Formula & Symmetry & Case & Theory & Remark & Result & experiment \\
\hline
La(CN$_2$)F & Cmcm, #63 & - & r2SCAN, of the electrons alone, at long wavelengths & - & refractive index 2.009; birefringence 0.361 & - \\
La$_3$YTi$_4$O$_{14}$ & R$\bar{3}$m, #166 & - & DFT-HSE06 & - & calculated least direct gap 4.52 eV; density 5.58 g/cm³; energy above competing phases 47 meV/atom & - \\
Ta$_5$Os & C2/m, #12 & - & DFT-r2SCAN & - & energy of formation -0.24 eV/atom & - \\
Sc$_2$AsSe & R$\bar{3}$m, #166 & - & DFT-r2SCAN & - & elongation of the equilibrium shape 1.01; flatness of the equilibrium shape 1; share of the equilibrium shape on its main form of face 100 %; mean surface energy of the equilibrium shape 0.635 J/m²; formation energy of a 5 nm particle -1.640 eV per atom; sphericity of the equilibrium shape 0.81 & - \\
Ba$_{12}$Sr$_4$MnTi$_{15}$O$_{48}$ & Cm, #8 & - & r2SCANh & the magnetic order is undecided & net moment 0.04 μB/atom & - \\
Gd2MoO6 & C2/c & gap: HSE06, wavelength: 589, thickness: 500 & r2SCAN+U with independent particles and HSE06's gap, at 589 nm & - & refractive index at 589 nm, if that lies below the direct gap 2.22; birefringence at 589 nm, if that lies below the direct gap 0.105 & - \\
LuZrRu$_2$ & Fm$\bar{3}$m, #225 & - & DFT-r2SCAN & - & shear modulus 78 GPa; Young's modulus 203 GPa & - \\
Ag$_2$HgSiSe$_3$S (0 1 0) surface & Pmn2$_1$, #31 & - & r2SCAN+rVV10 & - & surface energy 0.27 J/m2 & - \\
AlB2BiO6 & R-3 & - & DFT-HSE06 & - & calculated least direct gap 5.83 eV; calculated band gap with spin-orbit coupling 4.50 eV & - \\
BaMg$_3$Pt$_2$ & C2/m, #12 & - & DFT-r2SCAN & - & shear modulus 24 GPa; Young's modulus 64 GPa & - \\
Pr$_2$Pt$_3$Ga$_5$ & Ibam, #72 & - & DFT-r2SCAN & - & shear modulus 42 GPa; Young's modulus 113 GPa & - \\
MnFe$_2$Ga$_3$ & P4/mmm, #123 & - & DFT-r2SCAN & - & density 7.85 g/cm³; energy above competing phases 31 meV/atom; cohesive energy 3.64 eV/atom; states at Fermi level 0.41 per eV per atom & - \\
Ba$_{24}$Sr$_7$GeO$_{32}$ & R3m, #160 & - & DFT-r2SCAN & - & energy of formation -2.73 eV/atom & - \\
Bi$_4$O$_3$(BO$_3$)$_2$ & P2$_1$/c, #14 & - & DFT-HSE06 & - & calculated band gap 3.99 eV & band gap = 3.02 eV \\
Heusler Ni$_2$MnSn & Fm$\bar{3}$m, #225 & - & DFT-r2SCAN & - & energy of the cheapest swap of two unlike atoms 1.25 eV & - \\
Bi$_{23}$TcTe$_{24}$Se$_{24}$ (1 0 0) surface & Cm, #8 & - & r2SCAN+rVV10 & - & surface energy 0.35 J/m2 & - \\